Within r2SCAN, In migration by the interstitial mechanism in ZrSiO4 (I41/amd) (zircon-type, charge +1) is found to have a migration energy along [0 0 1] of 0.17 eV and an upper bound on the 3D migration barrier of 1.75 eV.
Within r2SCAN, diffusion of interstitial Sn in HfO2 (monoclinic, neutral charge state) (remark: this method missed its lab check) is found to have a migration energy along the [1 0 1] direction of 2.16 eV.
Within RPA+ on r2SCAN's orbitals, diffusion of interstitial La in ZnO (wurtzite, 3+ charge state) (remark: In r2SCAN a form with the displaced host atom further from the guest, or the host further rearranged, lies up to 0.5 eV below the lowest compact form; this method missed its lab check) is found to have a ΔEm for three-dimensional migration of 1.34 eV.
Within CCSD(T) embedded in RPA+, Pd migration by the interstitial mechanism in Si (diamond-cubic, charge 0) is found to have a ΔEm for three-dimensional migration of 0.20 eV.
Diffusion of interstitial F in cubic Cu (Fm-3m, cubic) (fcc) was studied in r2SCAN, where its ΔEm for 3D migration equals 0.20 eV.
Within r2SCAN, Al migration by the interstitial mechanism in ZnS (F-43m) (zinc-blende, charge +1) is found to have a ΔEm for 3D migration of 0.95 eV.
Li migration by the interstitial mechanism in GeO2 (α-quartz, charge +1) was studied in r2SCAN (remark: this method missed its lab check), where its migration energy along the [0 0 1] direction equals 0.18 eV.
Within r2SCAN, H vacancy hopping in LiH (rock-salt, 1+ charge state) is found to have a migration barrier for the shortest hop (2.83 Å) of 0.54 eV.